DFT results

Crystal  Space group  System  Method  Remark  Result  observed
Y₄SnC₂Bi(112̄0)  P6̄m2, hexagonal  9.0 Å thick film  HISS  -  theoretical Eg 0.00 eV  -
CaCu4Si3  P4/mmm  Pb substituting for Si (5-fold site), 1 in 12  r²SCAN+SOC  doubtful: it includes the strain energy of another functional's geometry  substitution energy 0.80 eV  -
NaLiCuF₆(112̄0)  P312, trigonal  5.0 Å thick film  SevenNet-0 (machine-learned potential)  -  γ_surf 0.39 J m⁻²  -
4H-BaCrO₃  P6₃/mmc, hexagonal  La-for-Ba substitution (site 1 of 2), site fraction 1/8  DFT-PBEsol  not the ground state  mean density of states in a window of roughly ±0.4 eV centred on EF 0.433 states/eV per atom; spin polarisation near the Fermi level 88.54 %; total spin magnetic moment of the cell 16.94 μ_B; largest local spin magnetic moment μ_spin 1.951 μ_B  -
LiF  I4/mmm  under -1.6% of biaxial strain in the (001) plane  HSE06@PBE  -  theoretical widest gap in the density of states around EF 11.64 eV; theoretical energy separation between the highest filled and lowest empty states 11.64 eV  unstrained LiF (Fm-3m): band gap = 14.2 eV
niobium hemicarbide (Nb₂C)  P3̄m1, trigonal  (112̄0)-oriented surface, 6.2 Å thick film  optB88-vdW  doubtful: it includes the strain energy of another functional's geometry  γ_surf 3.28 J m⁻²  -
Ba₂Sr₃Ca  Amm2, orthorhombic  -  DFT-PBEsol  -  heat of formation 0.02 eV/atom  -
KNaZnSe2  C2/c  (001) surface, 5.4 Å film  DFT-HSE06  -  electron affinity 2.30 eV  -
In₂Ga₂PAs₃  Pm, monoclinic  neutral F at an interstitial site, 32-site supercell, all Δμ = 0 relative to the elemental phases  DFT-PBEsol  -  E_form -2.05 eV  -
vacancy-ordered double perovskite Cs2TeBr6  Fm-3m  O substituting for Br, 1 in 24  SevenNet-0+D3(BJ) (machine-learned potential)  -  substitution energy 0.59 eV  -
Y₁₉ZrIn₁₂  C2, monoclinic  -  DFT-r2SCAN  -  mean density of states in a window of roughly ±0.4 eV centred on EF 0.808 states/eV per atom  -
Sc₂PTe₂  -  two-dimensional structure  DFT-r2SCAN  -  vacuum work function 5.72 eV  -